DFT results

layered perovskite Sr₂VO₄; LAK; electronic density of states near the Fermi level (within about 0.2 eV): 0.272 states/eV per atom; spin polarisation in the vicinity of the Fermi level: 99.63 %; maximum local spin moment: 1.002 μ_B
tetragonal YPt₂P₂ (P4/nmm); DFT-r2SCAN; E_form: -1.02 eV atom⁻¹
monoclinic ordered In₀.₁₂₅Al₀.₈₇₅As₀.₈₇₅P₀.₁₂₅ (Cm); PET-OMat-S (machine-learned potential); V/N: 23.8 Å3/atom
tetragonal Hg₂MgSTe₂ (I4̄m2), +1% (110) biaxial strain; DFT-r2SCAN; V/N: 31.8 Å3/atom